First-principles data

Compound, Symmetry, Theory, Result
Cu2NI, C2, RPBE, average DOS within approximately ±0.2 eV of the Fermi level 0.797 states/eV per atom; mean magnitude of the group velocity on the Fermi surface 2.992 10⁵ m/s
CuNiCo, P3m1, LDA, lattice parameter a 2.435 angstrom; c-axis length 6.026 angstrom